Simulation summary

## anti-ReO3-type sodium nitride, neutral vacant N site (Vac$_{N}$), 32-site supercell
optB88-vdW results
density of states within about 0.4 eV of the Fermi level: 0.240 states/eV per atom

## Pd$_5$Au$_4$Ag$_2$ [P$\bar{1}$], Pt on the Ag site (Pt$_{Ag}$), 1/6 substitution
LDA results
density of states within about 0.4 eV of the Fermi level: 0.838 states/eV per atom

## Ba$_3$ScSn$_2$O$_9$ [P$\bar{3}$m1], C on the O site (C$_{O}$) (next to 2 Sn), 1/18 substitution
r²SCAN results
remark: doubtful: the average over energy may be far from the value at the Fermi level itself, and can even change the other way
density of states within about 0.4 eV of the Fermi level: 0.218 states/eV per atom

## Mg$_5$Au$_3$ [I4/mcm], Zn on the Au site (Zn$_{Au}$) (next to 10 Mg), 16.7% Zn doping
M11-L results
remark: doubtful
density of states within about 0.4 eV of the Fermi level: 0.222 states/eV per atom